Simulation summary

Q: What does HSE06 give for the (110) face of PdSrTe (I41md, No. 109) (slab thickness = 14.1 Å)?
A: The mean distance to the nearest neighbour is 2.834 Å, the distance between the film's outermost nuclei is 13.14 Å and the shortest distance between two atoms is 2.573 Å.

Q: What does HSE06 give for ZrNb2N (P4/nmm) (remark: doubtful: it includes the strain energy of another functional's geometry)?
A: The formation energy is -0.90 eV per atom.

Task: estimate the r2SCAN result for Ga2Cu2ZrY (P-6m2, No. 187).
Answer: formation energy -0.55 eV per atom

Q: What does rSCAN give for Y2CI2 (R-3m)?
A: The mean electron effective mass is 0.49 electron masses.

Q: What does PBEsol give for the (010) face of InAuSr (Pnma, No. 62) (slab thickness = 4.7 Å)?
A: The work function is 3.05 eV.

Q: What does r²SCAN+D3(BJ) give for a substitutional indium impurity at the platinum site (In_Pt) in Pt2VSe6 (P-31m, No. 162) (doped with 25% indium)?
A: The density of states within about 0.4 eV of the Fermi level is 0.534 states/eV per atom, the spin polarisation near the Fermi level is 46.43 %, the net spin moment of the cell is 2.329 μB and the largest spin moment on one atom is 1.668 μB.

Q: What does PBEsol give for a neutral zinc monovacancy (VZn) (7-fold site) in Zn3RhCa3 (P-1, No. 2) (28-atom supercell, referenced to the pure elements)?
A: The formation energy is 0.61 eV.

Q: What does LMBJ give for a substitutional aluminum impurity at the zinc site (AlZn) (next to 4 Ir and 4 Zn) in Zn2IrTa (F-43m, No. 216) (on 1 of 16 sublattice sites) (remark: doubtful: the moment doesn't fit the electron count, so bands are partly filled on this k-mesh)?
A: The net spin moment of the cell is 0.776 μB and the largest spin moment on one atom is 0.066 μB.